First-principles data

compound  symmetry  case  theory  remark  result  expt.
ordered Sn0.5Ge0.5S0.5Se0.5  Pmc21, no. 26  -  GGA-PBE  -  calculated energy band gap 0.43 eV  -
(0 1 0)-oriented VTiSi2 surface  Cmmm, no. 65  6.3 Å film  LDA  doubtful: it includes the strain energy of another functional's geometry  surface formation energy 1.61 J/m2  -
Ba3BAsO3  P63/mmc, no. 194  F replacing O (F(O)), 16.7% F  HSE06+D3(BJ)-ATM  -  calculated widest DOS gap near the Fermi level EF 2.035 eV; calculated energy gap between occupied and unoccupied states 0.000 eV  -
(0 0 1)-oriented NaH surface  Fm-3m, no. 225  12.0 Å film  GGA-PBEsol  -  electron affinity (EA) 0.87 eV  -
(11-20)-oriented ordered CdS0.2Te0.8 surface  R3m, no. 160  9.0 Å film  PET-OMat-S (machine-learned potential)  -  surface formation energy 0.17 J/m2  -
ordered In0.5Ga0.5S  R3m, no. 160  sheet, 4 layers  LDA  -  average electron effective mass 0.19 m_e  -
InAs  -  (110) film, about 13 Å thick  HSE06@PBE  -  calculated energy band gap 0.90 eV  -
arsenopyrite-type RuSbTe  P21/c, no. 14  -  HSE  -  calculated energy band gap 1.23 eV  band gap = 0.5 eV (thermal gap, from data above 500 K, resistivity vs temperature)
scheelite SrWO4  I41/a  neutral Sr vacancy, 24-atom cell  GGA-PBE  -  mean outward displacement of first-shell atoms from the defect site 0.116 angstrom; maximum host-atom displacement 0.262 angstrom  -
Sc3InN  P4/mmm, no. 123  under -0.5% of biaxial strain in the (001) plane  revPBE+SOC  -  density of states within about 0.4 eV of the Fermi energy 0.461 states/eV per atom  -
(11-20)-oriented CaMn2P2 surface  P-3m1, no. 164  5.6 Å film  GGA-PBEsol  -  mean nearest-neighbour distance 2.338 angstrom; film thickness measured between the outermost atomic centers 3.923 angstrom; smallest interatomic separation 2.196 angstrom  -
NbWGeSi3  Amm2, no. 38  -  optB88-vdW  -  density of states within about 0.2 eV of the Fermi energy 0.266 states/eV per atom  -
Ni2InSb  Pmn21, no. 31  -  GGA-PBE  -  enthalpy of formation -0.15 eV per atom  -
Mg2SSe  R3m  Br substituting for Se (site 1 of 2), 1 in 8  optB86b-vdW  doubtful: it includes the strain energy of another functional's geometry  substitution energy 1.52 eV  -
TaSi4C5  P3m1, no. 156  neutral C antisite on the Si site (C(Si)) (site 3 of 4), 40-atom cell  LDA  -  density of states within about 0.4 eV of the Fermi energy 0.188 states/eV per atom  -
(1 1 0)-oriented NaCl surface  -  18.1 Å film  r²SCAN  -  ionisation energy 6.58 eV  NaCl (Fm-3m): ionisation energy = 9 eV
NaGaTe2  I4/mcm, no. 140  -  PET-MAD-S 1.6 (machine-learned potential)  -  enthalpy of formation -0.74 eV per atom  -
InAl2P3  Imm2, no. 44  -  GGA-PBE  doubtful: it includes the strain energy of another functional's geometry  enthalpy of formation -0.50 eV per atom  -
GaAl5Sb6  Pm  neutral Ga-on-Al antisite (site 3 of 5), 24-atom cell, from the pure elements  GGA-PBEsol  -  E_form 0.00 eV  -
CdO  Fm-3m  (001) surface, 11.6 Å film  LDA  -  surface formation energy 0.82 J/m2  CdO (Fm-3m): mean surface energy = 0.5 J/m² (rough surface enthalpy from heat of dissolution of powder, heat of solution calorimetry)
fluorite-type PtAl2  Fm-3m  (111) surface, 17.0 Å film  GGA-PBEsol  -  mean nearest-neighbour distance 2.526 angstrom; film thickness measured between the outermost atomic centers 14.80 angstrom; smallest interatomic separation 2.487 angstrom  -
Ti2PdZn  P4/mmm, no. 123  -  GGA-PBEsol  -  atomic volume 15.1 Å3/atom  -
(11-20)-oriented ordered CdS0.5Se0.5 surface  R-3m, no. 166  3.9 Å film  GGA-PBEsol  -  surface formation energy 0.44 J/m2  -
WMo4  Fmmm  (010) surface, 8.9 Å film  GGA-PBE  -  density of states within about 0.2 eV of the Fermi energy 0.896 states/eV per atom  -